Simulation summary

Task: estimate the r²SCAN result for ScMg2Ir (space group Cmcm, no. 63).
Answer: maximum ρλ over the transport axes 23.1 ×10⁻¹⁶ Ω m²

Task: estimate the r²SCAN result for Zr8C5 (space group R-3m, no. 166).
Answer: maximum ρλ over the transport axes 40.5 ×10⁻¹⁶ Ω m²

Task: estimate the r²SCAN result for Sr2AgZn4Si3 (space group P-4m2, no. 115).
Answer: maximum ρλ over the transport axes 45.7 ×10⁻¹⁶ Ω m²

Q: What does r2SCAN+U give for Eu2VMoO6 (space group P-1)?
A: The maximum ρλ over the transport axes is 411 ×10⁻¹⁶ Ω m².

Q: What does r²SCAN give for PtZnGa2 (space group Cmcm, no. 63)?
A: The maximum ρλ over the transport axes is 18.9 ×10⁻¹⁶ Ω m².

Task: estimate the r²SCAN result for Y2Si (space group C2/m, no. 12).
Answer: maximum ρλ over the transport axes 110 ×10⁻¹⁶ Ω m²

Q: What does r²SCAN give for Ag5HgSbO6 (space group P-31c, no. 163)?
A: The maximum ρλ over the transport axes is 712 ×10⁻¹⁶ Ω m².

Q: What does r²SCAN give for LaCuGaAl (space group R3m, no. 160)?
A: The maximum ρλ over the transport axes is 23.5 ×10⁻¹⁶ Ω m².